Simulation summary

Within DD-PBE0 on HSE06 geometries, the oxygen–scandium complex (Oᵢ–Sc_Si) in 4H-silicon carbide (4H polytype, charge +1, spin 1, on the quasi-cubic site of Si, about C1 symmetry, nucleus: Si with 4 C at 1.83 to 1.88 Å, 1.83 Å from the atom with the most spin, mean of 2 alike) (remark: the ground state is unsure; the isotropic part lacks core polarization) is found to have a ²⁹Si isotropic hyperfine coupling constant of 11.6 MHz and an A_dip(²⁹Si) (A∥ = A_iso + 2A_dip) of -0.21 MHz.